First-principles data

Crystal	System	Functional	Remark	Result
Si4O5N2 in non-crystalline form	one H2O molecule, at the bottleneck of one simulation cell, within a ring of 6 Si, 1 N and 5 O, centered 1.91 Å from the nearest atom of the unperturbed glass, shortest contact H···O 1.88 Å	rev-vdW-DF2 on r2SCAN+rVV10 geometries	not checked against measurements; a learned potential made the glass; for the intact gas, which may also react with the glass	permeation barrier (highest point on the lowest-barrier path through the glass, relative to the free gas) 0.76 eV; migration barrier from the lowest-energy site to the highest saddle point on the most favorable path through the glass 1.34 eV
gallium phosphide	Zn interstitial, in the q = +2 charge state	PBEsol (partly with r2SCAN force constants) + T-matrix	not checked against measurements; the defect's scattering is probably a little low; a weak resonance can come from the cell's size	resonance frequency for phonon scattering 2.1 THz
dissociation of adsorbed NH3 into adsorbed NH2 and H on the Co/Si-terminated CoSi2(110) surface	-	harmonic transition-state theory on optB88-vdW//rev-vdW-DF2	the same calculation in rev-vdW-DF2 missed its lab check on barriers	log10 k_fwd (s⁻¹) at 200 °C 2.2; log10 k_fwd (s⁻¹) at 300 °C 3.9; log10 k_fwd (s⁻¹) at 400 °C 5.1; log10 of the reverse reaction rate per site in s⁻¹ at unit coverages and 300 °C 1.8; log10 of the reaction probability per incident gas molecule at 300 °C -3.1
an O vacancy near the interface of amorphous Al2O3 on amorphous InGa3Zn2O8	4.0 Å into the amorphous InGa3Zn2O8 from interface 1, at a site bonded to 2 Ga + 1 In, Fermi level at the VBM of amorphous InGa3Zn2O8, against O2 molecules	DFT-HSE06	one site in one model; a nearby site is lower; a lower state of another sort isn't counted; not converged with the cell's size; a lower structure may be missing; not checked against measurements	formation energy (q = +2) -1.05 eV
CH3CHNCH3 adsorbed at the Ru/Si-terminated (110) face of CsCl-type RuSi	-	rev-vdW-DF2	-	ΔZPVE on adsorption 0.05 eV; net atoms-in-molecules (AIM) charge of the adsorbate 0.06 e; work function shift on adsorption at 1 adsorbate per 0.97 nm² -1.40 eV; ω_max of the adsorbate (harmonic) 3042 cm-1
(021) twin interface in NiSi (MnP type)	-	RPBE	not checked against measurements	work of separation, W_sep 2.40 J/m^2
isolated system of one neutral helium atom and one neutral aluminum atom	lowest electronic state found, relative to the separated-atom limit	scalar-relativistic CCSD(T)	not checked against measurements	interaction potential at an internuclear distance of 0.6 Å 66.48 eV; interaction potential at an internuclear distance of 0.7 Å 40.85 eV; interaction potential at an internuclear distance of 0.8 Å 25.29 eV; interaction potential at an internuclear distance of 0.9 Å 15.87 eV; interaction potential at an internuclear distance of 1 Å 10.15 eV; interaction potential at an internuclear distance of 1.1 Å 6.658 eV
first intermediate in the aqueous cleavage of the Si-N bond of Si(NHSiH3)(NH2)2-NHSiH3 (a cluster model of silicon nitride) by F⁻	3 further explicit waters, etchant at 1 mol/L, associative path; at this point: adduct	B3LYP-D4/C-PCM	-	d(Si–N) for the bond to the leaving group 1.755 angstrom; new Si–F bond length 1.829 angstrom; angle of the new bond relative to the bond to the leaving group 86 °